scalar-relativistic MP2 run on an isolated pair of neutral Pt and Bi atoms, lowest electronic state found, relative to the separate atoms (remark: not checked against measurements) finished: pair interaction energy at an interatomic distance of 0.45 Å = 8361.3 eV, pair interaction energy at an interatomic distance of 0.9 Å = 635.3 eV, pair interaction energy at an interatomic distance of 1 Å = 400.0 eV, pair interaction energy at an interatomic distance of 1.1 Å = 256.2 eV